Calculated properties

Within DFT-PBEsol, NbLi4O4 in I4/m (remark: doubtful) is found to have a density of states within about 0.2 eV of the Fermi energy of 0.028 states/eV per atom. Within LAK, NbTa2N3 in P-6 is found to have a density of states within about 0.2 eV of the Fermi energy of 0.086 states/eV per atom.